Task: estimate the DFT (LDA) result for the (010) surface of TiGa$_{2}$F$_{8}$ (C2/m, no. 12) (6.9 Å film).
Answer: electron affinity 4.5 eV

Task: estimate the N12 result for W substituting for V in Ta2VMoC2 (P3m1) (1 in 4).
Answer: substitution energy 0.3 eV